Calculated properties

r²SCAN gives a P dopant on a Te site in Pb4Se3Te in P4/mmm, no. 123 (1/4 substitution) a substitution energy of 1.41 eV.
HSE06 predicts that Mg4WTe3O16 in C2, no. 5 has a mass per unit volume of 5.813 g/cm3, an average nearest-neighbor distance ⟨dNN⟩ of 1.896 Å, an a of 9.384 Å, a cell length b of 11.23 Å, a lattice parameter c of 6.695 Å and an angle between the a and c axes of the conventional cell of 131.9 degrees.
r²SCAN gives the (010) Cd4ZnS4Te surface in Imm2, no. 44 (thickness t = 8.3 Å) a CBM depth below vacuum of 4.03 eV.
HISS predicts that the (100) surface of PdF4 in Fdd2 (6.9 Å film) has an ionization energy of 11.28 eV.
r²SCAN gives Fe2Pt5Ni3 intermetallic in P4/mmm, no. 123 an a of 2.715 Å and a lattice parameter c of 18.24 Å.
r2SCAN+rVV10 gives a Pd dopant on an Al site in rhombohedral perovskite BiAlO3 (1/8 substitution) a net spin magnetization integrated over the cell of 1 μB and a maximum spin magnetic moment on a single atom of 0.611 μB.
HSE06 predicts that IrCoCu2Al6 intermetallic in P3m1, no. 156 has a mean density of states in a window of roughly ±0.4 eV centred on EF of 0.203 states/eV per atom, a Hill shear modulus of 84.29 GPa, a VRH-averaged elastic modulus E of 209.3 GPa, an elastic tensor component C11 of 243.8 GPa, an elastic tensor component C12 of 93.66 GPa and an elastic tensor component C13 of 58.47 GPa.
optB88-vdW gives titanium vanadium niobium oxide (TiV2NbO8) in Pm, no. 6 a computed band gap of 0.00 eV.
PBEsol gives SnGeCSi5 in P222, no. 16 a volume per atom of 18.8 Å^3/atom.
r²SCAN predicts that the (001) surface of copper niobium oxide (Cu3Nb2O8) in P-1, no. 2 (thickness t = 17.3 Å) (remark: not the ground state) has a maximum spin magnetic moment on a single atom of 0.682 μB.
HISS predicts that a (10-10) film of Zr6PdSe2 (about 13 Å thick (on the ordered crystal's own axes), with Ti for the outermost Zr) has a maximum spin magnetic moment on a single atom of 1.538 μB.
HSE06 predicts that the (010) CuGeO3 surface in P2_1/c, no. 14 (thickness t = 6.8 Å) has an average nearest-neighbor distance ⟨dNN⟩ of 1.747 Å, a film thickness t from the outermost nuclear positions of 6.400 Å and a minimum interatomic distance of 1.686 Å.
HSE06 gives ZrTi2Co3Cu6 in Fmmm a ΔHf of 0.03 eV atom⁻¹.
HSE06 gives BaCa3Pd intermetallic in Pm-3m, no. 221 a mean density of states in a window of roughly ±0.4 eV centred on EF of 0.743 states/eV per atom.
r²SCAN predicts that KNi2TeSe in Cmcm, no. 63 has a mean density of states in a window of roughly ±0.4 eV centred on EF of 0.850 states/eV per atom.
r²SCAN gives a Ba dopant on a Ca site in cubic inverse perovskite Ca3GeO (1/21 substitution) a substitution energy of 1.04 eV.